According to r²SCAN, Ca3P2S8 in P-3m1, No. 164 has a n(P 3p) per atom summed over filled states of 2.8, a n(S 3p) per atom summed over filled states of 4.8 and a centre of gravity of the occupied S 3p states with respect to the top of the valence band of -2.66 eV. According to r2SCAN+U, TlPuBr5 in C2/c, No. 15 has a n(Br 4p) per atom summed over filled states of 5.2 and a centre of gravity of the occupied Br 4p states with respect to the top of the valence band of -1.40 eV. According to r²SCAN, Mg3Au3Ga8 in Immm, No. 71 has a n(Au 5d) per atom summed over filled states of 9.6, a centroid of the occupied Au 5d PDOS (EF = 0) of -5.57 eV, a n(Ga 4s) per atom summed over filled states of 1.1, a centroid of the occupied Ga 4s PDOS (EF = 0) of -6.90 eV, a n(Ga 4p) per atom summed over filled states of 2.5 and a centroid of the occupied Ga 4p PDOS (EF = 0) of -3.91 eV. At the r²SCAN level, Mo4N3 in Imm2 shows a n(Mo 4d) per atom summed over filled states of 4.7, a centroid of the occupied Mo 4d PDOS (EF = 0) of -3.64 eV, a n(N 2p) per atom summed over filled states of 4.0 and a centroid of the occupied N 2p PDOS (EF = 0) of -6.12 eV. According to r²SCAN, Y3Zn2Si3 in Cmcm, No. 63 has a n(Y 4d) per atom summed over filled states of 2.3, a centroid of the occupied Y 4d PDOS (EF = 0) of -2.12 eV, a n(Zn 3d) per atom summed over filled states of 9.9, a centroid of the occupied Zn 3d PDOS (EF = 0) of -7.82 eV, a n(Si 3p) per atom summed over filled states of 3.3 and a centroid of the occupied Si 3p PDOS (EF = 0) of -2.99 eV. According to r2SCAN+U+rVV10, Cu2AuBr8 in C2/m, No. 12 has a n(Cu 3d) per atom summed over filled states of 9.6, a centre of gravity of the occupied Cu 3d states with respect to the top of the valence band of -2.62 eV, a n(Au 5d) per atom summed over filled states of 9.2, a centre of gravity of the occupied Au 5d states with respect to the top of the valence band of -4.23 eV, a n(Br 4p) per atom summed over filled states of 5.3 and a centre of gravity of the occupied Br 4p states with respect to the top of the valence band of -2.25 eV. At the r²SCAN level, BaRu2Ge2 in Fddd, No. 70 shows a n(Ba 5p) per atom summed over filled states of 6.0, a centroid of the occupied Ba 5p PDOS (EF = 0) of -13.34 eV, a n(Ru 4d) per atom summed over filled states of 7.6, a centroid of the occupied Ru 4d PDOS (EF = 0) of -2.04 eV, a n(Ge 4s) per atom summed over filled states of 1.4 and a centroid of the occupied Ge 4s PDOS (EF = 0) of -8.77 eV. According to r²SCAN, Zr2IrGa in P2_1/m, No. 11 has a n(Zr 4d) per atom summed over filled states of 2.9, a centroid of the occupied Zr 4d PDOS (EF = 0) of -2.38 eV, a n(Ir 5d) per atom summed over filled states of 7.9, a centroid of the occupied Ir 5d PDOS (EF = 0) of -3.33 eV, a n(Ga 4s) per atom summed over filled states of 1.2 and a centroid of the occupied Ga 4s PDOS (EF = 0) of -6.72 eV. At the r²SCAN level, AgGa3 in Pmm2, No. 25 shows a n(Ag 4d) per atom summed over filled states of 9.8, a centroid of the occupied Ag 4d PDOS (EF = 0) of -5.35 eV, a n(Ga 4s) per atom summed over filled states of 1.2, a centroid of the occupied Ga 4s PDOS (EF = 0) of -5.83 eV, a n(Ga 4p) per atom summed over filled states of 2.0 and a centroid of the occupied Ga 4p PDOS (EF = 0) of -4.10 eV. According to r2SCAN+rVV10, CdIn2SnBr6 in P4mm has a n(Cd 4d) per atom summed over filled states of 10, a centre of gravity of the occupied Cd 4d states with respect to the top of the valence band of -8.81 eV, a n(In 5s) per atom summed over filled states of 2.0, a centre of gravity of the occupied In 5s states with respect to the top of the valence band of -3.36 eV, a n(In 5p) per atom summed over filled states of 0.7 and a n(Sn 5s) per atom summed over filled states of 1.9. According to r²SCAN, PrPd2Al in Pnma, No. 62 has a n(Pr 5d) per atom summed over filled states of 2.1, a centroid of the occupied Pr 5d PDOS (EF = 0) of -2.49 eV, a n(Pd 4d) per atom summed over filled states of 9.3, a centroid of the occupied Pd 4d PDOS (EF = 0) of -3.33 eV, a n(Al 3p) per atom summed over filled states of 2.1 and a centroid of the occupied Al 3p PDOS (EF = 0) of -2.70 eV. According to r²SCAN, Ti5TaSn2 in P-4m2, No. 115 has a n(Ti 3d) per atom summed over filled states of 2.9, a centroid of the occupied Ti 3d PDOS (EF = 0) of -1.31 eV, a n(Ta 5d) per atom summed over filled states of 4.2, a centroid of the occupied Ta 5d PDOS (EF = 0) of -1.59 eV, a n(Sn 5s) per atom summed over filled states of 1.3 and a centroid of the occupied Sn 5s PDOS (EF = 0) of -8.33 eV. According to r2SCAN+rVV10, RbK2InCl4 in P2/m, No. 10 has a n(In 5p) per atom summed over filled states of 0.8, a n(Cl 3p) per atom summed over filled states of 5.7 and a centre of gravity of the occupied Cl 3p states with respect to the top of the valence band of -2.08 eV. According to r²SCAN, Sr3Mg4Ga4 in Immm, No. 71 has a n(Ga 4s) per atom summed over filled states of 1.6, a centroid of the occupied Ga 4s PDOS (EF = 0) of -6.00 eV, a n(Ga 4p) per atom summed over filled states of 3.3 and a centroid of the occupied Ga 4p PDOS (EF = 0) of -1.53 eV. At the r2SCAN+rVV10 level, C11H10AgN3O3 in P2/c, No. 13 shows a n(N 2p) per atom summed over filled states of 3.0, a centre of gravity of the occupied N 2p states with respect to the top of the valence band of -5.71 eV, a n(H 1s) per atom summed over filled states of 0.7 and a centre of gravity of the occupied H 1s states with respect to the top of the valence band of -6.17 eV. At the r²SCAN level, Nb2Ni2Sn in P42/mnm shows a n(Nb 4d) per atom summed over filled states of 4.4, a centroid of the occupied Nb 4d PDOS (EF = 0) of -2.72 eV, a n(Ni 3d) per atom summed over filled states of 8.8, a centroid of the occupied Ni 3d PDOS (EF = 0) of -2.59 eV, a n(Sn 5s) per atom summed over filled states of 1.3 and a centroid of the occupied Sn 5s PDOS (EF = 0) of -8.78 eV. At the r²SCAN level, HfNb2Mo2 in Cmcm, No. 63 shows a n(Hf 5d) per atom summed over filled states of 3.0, a centroid of the occupied Hf 5d PDOS (EF = 0) of -1.76 eV, a n(Nb 4d) per atom summed over filled states of 4.2, a centroid of the occupied Nb 4d PDOS (EF = 0) of -1.87 eV, a n(Mo 4d) per atom summed over filled states of 5.3 and a centroid of the occupied Mo 4d PDOS (EF = 0) of -1.79 eV. According to r²SCAN, Ba3Sr6Ag in P2_1/m, No. 11 has a n(Ba 5p) per atom summed over filled states of 6.0, a centroid of the occupied Ba 5p PDOS (EF = 0) of -14.71 eV, a n(Ag 4d) per atom summed over filled states of 9.9 and a centroid of the occupied Ag 4d PDOS (EF = 0) of -4.88 eV. At the r2SCAN+U level, CsLiNpBr6 in P-31c shows a n(Cs 5p) per atom summed over filled states of 6.0, a centre of gravity of the occupied Cs 5p states with respect to the top of the valence band of -6.57 eV, a n(Np 6d) per atom summed over filled states of 2.2, a n(Np 5f) per atom summed over filled states of 3.8, a centre of gravity of the occupied Np 5f states with respect to the top of the valence band of -0.82 eV and a n(Br 4p) per atom summed over filled states of 5.4. According to r²SCAN, InGa4 in I4/mmm, No. 139 has a n(Ga 4p) per atom summed over filled states of 2.0 and a centroid of the occupied Ga 4p PDOS (EF = 0) of -4.02 eV. At the r2SCAN+rVV10 level, Fe2NbTe3 in P2_1/m, No. 11 shows a n(Te 5p) per atom summed over filled states of 4.3 and a centroid of the occupied Te 5p PDOS (EF = 0) of -3.33 eV. According to r²SCAN, BaAg2P2 in I4/mmm, No. 139 has a n(Ba 5p) per atom summed over filled states of 6.0, a centroid of the occupied Ba 5p PDOS (EF = 0) of -14.14 eV, a n(Ag 4d) per atom summed over filled states of 9.8, a centroid of the occupied Ag 4d PDOS (EF = 0) of -5.46 eV, a n(P 3p) per atom summed over filled states of 4.2 and a centroid of the occupied P 3p PDOS (EF = 0) of -3.89 eV. According to r²SCAN, SrSnO3 in P21/c has a n(Sn 5s) per atom summed over filled states of 0.7, a centre of gravity of the occupied Sn 5s states with respect to the top of the valence band of -5.85 eV, a n(Sn 5p) per atom summed over filled states of 0.9, a centre of gravity of the occupied Sn 5p states with respect to the top of the valence band of -3.15 eV, a n(O 2p) per atom summed over filled states of 5.1 and a centre of gravity of the occupied O 2p states with respect to the top of the valence band of -1.53 eV. According to r²SCAN, Hf2InSb3 in P-4m2, No. 115 has a n(Hf 5d) per atom summed over filled states of 3.1, a centroid of the occupied Hf 5d PDOS (EF = 0) of -2.18 eV, a n(In 5s) per atom summed over filled states of 1.1, a centroid of the occupied In 5s PDOS (EF = 0) of -6.06 eV, a n(In 5p) per atom summed over filled states of 2.2 and a n(Sb 5s) per atom summed over filled states of 1.5.